Computed values

According to r²SCAN, the complex formed by Hf-site W and Hf-site Sn (W_Hf–Sn_Hf) in baddeleyite-type hafnium dioxide (charge +2) (remark: such values missed their lab check) has an initial-state ΔEB(O 1s) w.r.t. perfect crystal (one atom at r = 3.0 Å from defect center, higher-valued of 2 site types at this r) of 1.29 eV, an initial-state O 1s core-level shift ΔEB with respect to the perfect crystal for the atom at 3.1 Å from the defect centre of 0.79 eV, an initial-state O 1s core-level shift ΔEB with respect to the perfect crystal for the atom at 3.2 Å from the defect centre of 0.43 eV, an initial-state O 1s core-level shift ΔEB with respect to the perfect crystal for the atom at 3.7 Å from the defect centre of 1.19 eV and an initial-state O 1s core-level shift ΔEB with respect to the perfect crystal for the atom at 3.8 Å from the defect centre of 0.46 eV.

According to r²SCAN, N on O's site next to Y on Hf's site in HfZrO4 [Pc] (polar orthorhombic phase, Hf and Zr in alternate (001) planes, charge +2, on the O site with 2 Zr at 2.04 to 2.16 Å and 1 Hf at 2.13 Å) (remark: such values missed their lab check) has an initial-state O 1s core-level shift ΔEB with respect to the perfect crystal for the atom at 2.9 Å from the defect centre of -0.11 eV, an initial-state O 1s core-level shift ΔEB with respect to the perfect crystal for the atom at 3.0 Å from the defect centre of 0.41 eV, an initial-state O 1s core-level shift ΔEB with respect to the perfect crystal for the atom at 3.2 Å from the defect centre of 0.56 eV, an initial-state O 1s core-level shift ΔEB with respect to the perfect crystal for the atom at 3.3 Å from the defect centre of 0.33 eV, an initial-state O 1s core-level shift ΔEB with respect to the perfect crystal for the atom at 3.6 Å from the defect centre of -0.04 eV and an initial-state O 1s BE shift vs. pristine bulk (one atom at 3.8 Å from the defect center, lower-valued of 2 distinct environments there) of 0.30 eV.